Calculated properties

CaSbAs (Cmcm) / r2SCAN+rVV10 / principal component of the electric field gradient at the calcium site -0.34 ×10²¹ V/m² / electric field gradient asymmetry η at the calcium nucleus 0.57 / Ca quadrupolar coupling magnitude 0.331 MHz / highest NQR transition frequency for Ca 0.068 MHz / principal component of the electric field gradient at the antimony site -37.9 ×10²¹ V/m² / electric field gradient asymmetry η at the antimony nucleus 0.01
HfRuGa2 (P2_1/m) / r2SCAN / principal component of the electric field gradient at the hafnium site 18.2 ×10²¹ V/m² / electric field gradient asymmetry η at the hafnium nucleus 0.98 / Hf quadrupolar coupling magnitude 1480 MHz / highest NQR transition frequency for Hf 284 MHz / principal component of the electric field gradient at the ruthenium site 5.80 ×10²¹ V/m² / electric field gradient asymmetry η at the ruthenium nucleus 0.21
NaTl2UCl6 (C2/m) / r2SCAN+U / principal component of the electric field gradient at the sodium site 0.151 ×10²¹ V/m² / electric field gradient asymmetry η at the sodium nucleus 0.28 / Na quadrupolar coupling magnitude 0.379 MHz / highest NQR transition frequency for Na 0.192 MHz / principal component of the electric field gradient at the thallium site -4.40 ×10²¹ V/m² / electric field gradient asymmetry η at the thallium nucleus 0.36
CeIrAlH2 (P6_3/mmc) / r2SCAN / principal component of the electric field gradient at the aluminum site 7.08 ×10²¹ V/m² / electric field gradient asymmetry η at the aluminum nucleus 0.01 / Al quadrupolar coupling magnitude 25.1 MHz / highest NQR transition frequency for Al 7.53 MHz / principal component of the electric field gradient at the hydrogen site 1.03 ×10²¹ V/m² / electric field gradient asymmetry η at the hydrogen nucleus 0.00